Simulation summary

hexagonal LiZnSb (P63mc), (10-10) surface, 3.9 Å film / SCAN / WF: 4.29 eV
(010) triclinic Fe2SbAsS2 surface (P-1), 5.4 Å slab / PBEsol (remark: doubtful) / WF: 4.50 eV
(100) orthorhombic TiSi surface (Cmmm), 5.5 Å slab / PBE / WF: 3.92 eV
WTeSe (Pm), sheet, 2 layers / PBE+D3(BJ) (remark: doubtful) / WF: 4.48 eV
(010) orthorhombic FeNiB2 surface (Pmn2_1), 10.4 Å slab / PBEsol (remark: doubtful) / WF: 4.58 eV
BiSbTe3, neutral Bi vacancy in a sheet, 20-atom cell / PBEsol (remark: doubtful: the cell, or its vacuum, may be too small for this result) / WF: 4.61 eV
SiO2, thin film exposing the (110) face, ca. 9 Å thick, outermost oxygen exchanged for selenium / PBEsol / WF: 3.44 eV
TaWMo (I4mm), (100) surface, 9.5 Å film / r2SCAN+rVV10 / WF: 4.32 eV
monoclinic Nb2WMoS8 (Cm), 2D slab, N = 2 layers / PBE+D3(BJ) / WF: 5.97 eV
(001) tetragonal Pd4Se surface (P-42_1c), 11.3 Å slab / PBEsol / WF: 4.82 eV
L10 MnGa (P4/mmm), (110) surface, 5.8 Å film / r2SCAN / WF: 4.49 eV
(010) orthorhombic PdAg2ZnAl4 surface (Amm2), 7.4 Å slab / PBE / WF: 4.11 eV
(001) tetragonal HfZr2N3 surface (I4/mmm), 20.6 Å slab / rev-vdW-DF2 / WF: 2.37 eV
(010) orthorhombic W3Mo2 surface (Fmmm), 8.9 Å slab / LDA / WF: 4.75 eV
(11-20) rhombohedral RbCd4As3 surface (R-3m), 6.7 Å slab / PBEsol / WF: 4.25 eV
(010) orthorhombic Fe3Co surface (Immm), 4.0 Å slab / LDA / WF: 4.57 eV